DFT results

IrCoSi2 [P21], (100) surface, 13.7 Å film; DFT-PBE; WF: 4.77 eV
InGaS2, neutral In vacancy in a sheet, 36-atom cell; r²SCAN+D4 (remark: doubtful); ionization energy: 6.53 eV
face-centered cubic palladium, (110) face, 5.5 Å film; DFT (LDA); specific surface energy: 2.36 J/m² [experiment: Pd (fcc, Fm-3m): mean surface energy 2.1 J/m²]
Al4 Ga1 In1 Se3 Te3, free-standing 2D crystal; DFT-r2SCAN; formation energy from the elements: -0.61 eV/atom
O5 Ta1 V1 [Pmn2_1, No. 31], (100) face, 7.5 Å film; PET-MAD-S 1.6 (machine-learned potential); specific surface energy: 0.45 J/m²
Hf1 S4 Zr1 [I-4m2, No. 119], (100) face, 7.6 Å film; DFT-PBEsol (remark: doubtful: it includes the strain energy of another functional's geometry); specific surface energy: 0.46 J/m²
La2SeO6 [C2/c]; MACE-MPA-0+D3(BJ) (machine-learned potential); compression modulus: 116 GPa
Mg1 O2 Zn1 [Cmmm, No. 65], (010) face, 7.7 Å film; rigid-ion Morse (force field); specific surface energy: 2.91 J/m²